Crystal  Method  Stark shift of the gap [meV]  Gate voltage [V]  Capacitance-equivalent thickness [nm]
H–Si1Ge1Si1–H slab (ε = +0.5%, n_e = 4×10¹² cm⁻²)  Quantum ESPRESSO (PBE, charged gate)  -16  1.39  1.81
H|Si1Ge1|H at +0.27% strain with 19.35×10¹² holes per cm²  r²SCAN  -46  -1.76  1.77